{"formula": "tetragonal BaMoS4", "sg": "I4_1/a", "case": "(001) biaxial strain, ε = +0.8%", "xc": "HSE06", "strain normal to the (001) plane [%]": -0.848}
{"formula": "tetragonal BaMn2Ge2", "sg": "I4/mmm", "case": "(001) biaxial strain, ε = -2%", "xc": "PBEsol", "strain normal to the (001) plane [%]": 2.949}
{"formula": "tetragonal BaMg2LaFe", "sg": "P4/mmm", "case": "(001) biaxial strain, ε = -2%", "xc": "r2SCAN", "strain normal to the (001) plane [%]": 0.773}
{"formula": "Ga3Al2As5", "sg": "I-4m2", "case": "-1% biaxial strain in the (001) plane", "xc": "r2SCAN", "strain normal to the (001) plane [%]": 0.898}
{"formula": "tetragonal Y2Pd3ZnSi4", "sg": "P-4m2", "case": "(001) biaxial strain, ε = -1%", "xc": "r2SCAN", "strain normal to the (001) plane [%]": 1.729}
{"formula": "MgHgPb2As4", "sg": "I-4", "case": "+0.5% biaxial strain in the (001) plane", "xc": "r2SCAN", "strain normal to the (001) plane [%]": -0.616}
{"formula": "Hf3FeIr2", "sg": "P4/mmm", "case": "-1.2% biaxial strain in the (001) plane", "xc": "r2SCAN", "strain normal to the (001) plane [%]": 1.105}
{"formula": "NpFe2Si2", "sg": "I4/mmm", "case": "+3% biaxial strain in the (001) plane", "xc": "PBEsol", "strain normal to the (001) plane [%]": -2.274}
{"formula": "tetragonal AgZnNbO4", "sg": "I-4", "case": "(001) biaxial strain, ε = +1.5%", "xc": "HSE06", "strain normal to the (001) plane [%]": -2.071}
{"formula": "tetragonal PtNi6Au", "sg": "P4/mmm", "case": "(001) biaxial strain, ε = -0.75%", "xc": "PBEsol", "strain normal to the (001) plane [%]": 0.917}
{"formula": "tetragonal ScNbMnFe", "sg": "P4_2/mmc", "case": "(001) biaxial strain, ε = +3%", "xc": "PBEsol", "strain normal to the (001) plane [%]": -1.889}
{"formula": "tetragonal TaNi4Al5", "sg": "P4/mmm", "case": "(001) biaxial strain, ε = +0.5%", "xc": "r2SCAN", "strain normal to the (001) plane [%]": -0.599}